| Crystal | Symmetry | System | experiment | Method | Remark | Result |
|---|---|---|---|---|---|---|
| InAl3O6 | R3 | - | - | LDA | - | calculated E$_{g}$ (direct) 3.658 eV |
| BN (boron nitride) | - | 2D slab | - | r²SCAN | - | ionization potential 6.03 eV |
| CdSnPSb | R3m | at 6 GPa | - | PBEsol | - | relative volume variation -9.331 % |
| NiFe | P$\bar{6}$m2 | - | Fe0.5Ni0.5 (alloy, Fm-3m): ordered moment = 2.54 μB (single crystal, for Fe, 300 K, disordered, neutron scattering) | optB88-vdW | - | density of electronic states g(E) within roughly 0.2 eV on either side of the Fermi level 0.951 states/eV per atom; average electron speed at the Fermi level 3.103 10⁵ m/s; spin polarisation in the vicinity of the Fermi level -52.14 %; largest on-site spin moment 2.430 μ_B |
| Y$_{2}$CdS$_{4}$ thiospinel | - | at 0.5 GPa | - | LDA | - | hole effective mass m$_{h}$* harmonically averaged over directions 0.449 m_0 |
| Mg$_{7}$Nb | Fm$\bar{3}$m | - | - | RPBE | doubtful | density of electronic states g(E) within roughly 0.2 eV on either side of the Fermi level 0.378 states/eV per atom |
| ordered PbZr$_{0.5}$Ti$_{0.5}$O$_{3}$ | P4/mmm | at 9 GPa | - | r²SCAN | - | mean atomic volume 12.8 Å3/atom |
| GeBi$_{2}$Te$_{4}$ | - | 2D slab | - | vdW-DF2 | - | ionization potential 5.62 eV |